First-principles data

PBEsol ΔSCF on r²SCAN+rVV10 geometries run on bare Pt(111), Mo atom (bonded to 2 O and 2 Cl, and to 2 Pt of the surface) of intact adsorbed MoO2Cl2, coverage 0.94 per nm² (remark: not checked against measurements; partly dissociated, with a bond stretched by over 18%; less sure for a transition metal in a compound) finished: vacuum-referenced Mo 3d5/2 binding-energy shift (work function of the adsorbate-free surface added) vs. gas-phase MoO₂Cl₂ (Mo bonded to 2 O and 2 Cl) = -3.73 eV
r²SCAN ΔSCF on r²SCAN+rVV10 geometries run on adsorbate-free Ni(111), Mo atom (in ClMoO2; bonded to 2 O and Cl, and to Ni of the surface) of the adsorbed product of the step MoO2Cl2 → MoO2Cl* + Cl*, coverage 1.20 per nm² (remark: not checked against measurements; the product may have lower forms; less sure for a transition metal in a compound) finished: vacuum-referenced Mo 3d5/2 binding-energy shift (work function of the adsorbate-free surface added) vs. gas-phase MoO₂Cl₂ (Mo bonded to 2 O and 2 Cl) = -5.16 eV, initial-state ΔBE of Mo 3d5/2 (reference: Mo bonded to 2 O and 2 Cl in MoO₂Cl₂ vapor, work function of the adsorbate-free surface added) = -1.31 eV, final-state (screening) part of the Mo 3d5/2 shift (relative to Mo bonded to 2 O and 2 Cl in gaseous MoO2Cl2, after adding the adsorbate-free surface's work function) = -3.85 eV